Calculated properties

formula & space group & theory & result \\
\hline
Sc2Zn16Sn & R3m & r2SCAN meta-GGA & ΔE$_f$ -0.18 eV/atom \\
TaNb3S6 & P6322 & r2SCAN meta-GGA & in-plane (ab) hole effective mass 1.2 m₀; hole effective mass along [001] 0.77 m₀ \\
BaCa2Au4 & Immm & r2SCAN meta-GGA & Im ε$_{inter}$ at ħω = 0.5 eV 40; Im ε$_{inter}$ at ħω = 0.75 eV 32; Im ε$_{inter}$ at ħω = 1 eV 21; Im ε$_{inter}$ at ħω = 1.25 eV 16; Im ε$_{inter}$ at ħω = 1.5 eV 16; Im ε$_{inter}$ at ħω = 2 eV 14 \\
Sc$_8$Co$_2$Ru & C2/m & r2SCAN meta-GGA & shear modulus G 27.1 GPa; E 73.5 GPa; Poisson coefficient 0.36; volumetric mass density 4.50 g/cm^3; bulk modulus B 85.5 GPa; universal anisotropic index 0.20 \\
Co$_3$Rh$_5$ & Cmmm & r2SCAN meta-GGA & electron occupation of the 3d subshell per cobalt atom 7.6; cobalt 3d band centre (filled states only, Fermi level at zero) -3.02 eV; electron occupation of the 4d subshell per rhodium atom 8.3; rhodium 4d band centre (filled states only, Fermi level at zero) -2.99 eV \\
BiF$_3$ & Imm2 & r2SCAN+rVV10 & ΔE(VB1–VB2) 1.15 eV \\
Hg2V3Br8 & C2/m & r2SCAN+U+rVV10 & electron occupation of the 5d subshell per mercury atom 10; mercury 5d band centre (filled states only, Fermi level at zero) -4.51 eV; electron occupation of the 3d subshell per vanadium atom 3.5; vanadium 3d band centre (filled states only, Fermi level at zero) -1.98 eV; electron occupation of the 4p subshell per bromine atom 5.4; bromine 4p band centre (filled states only, Fermi level at zero) -3.21 eV \\
Rb$_3$K$_2$AgI$_6$ & C2/m & r2SCAN+rVV10 & ΔE$_f$ -1.43 eV/atom \\
Co$_2$Ni$_5$Pd$_4$ & C2/m & r2SCAN meta-GGA & Co 3d contribution to N(E$_F$) in states per eV per Co atom 1.12; Ni 3d contribution to N(E$_F$) in states per eV per Ni atom 0.93; Pd 4d contribution to N(E$_F$) in states per eV per Pd atom 0.47 \\
Sc$_2$Ti$_4$Al$_3$N$_3$ & C2/c & r2SCAN meta-GGA & scandium electric field gradient (V$_{zz}$) 2.47 ×10²¹ V/m²; asymmetry parameter η of the Sc EFG tensor 0.13; Sc NQCC (absolute value) 13.2 MHz; max. NQR freq. (Sc) 2.82 MHz \\
Ac$_2$IF$_5$ & Immm & r2SCAN meta-GGA & ΔE$_f$ -4.10 eV/atom \\
KNa$_2$AsO$_4$ & I-42m & r2SCAN meta-GGA & ΔE(VB1–VB2) 0.00 eV \\
Rb2ZrBr4Cl2 & I4/mmm & HSE06 hybrid DFT & calculated E$_g$ 3.77 eV \\
Cs$_2$Bi$_2$PaS$_6$ & C2/m & r2SCAN+rVV10 & Pa spin moment magnitude (with SOC) 0.81 μB; total spin magnetization with SOC 0.90 μB per formula unit \\
Zr$_2$Ge & I4/mcm & r2SCAN meta-GGA & bulk modulus B$_0$ 127 GPa \\
RbCrP$_2$SeS$_6$ & C2 & r2SCAN+rVV10 & magnetic moment 0.00 μB per atom \\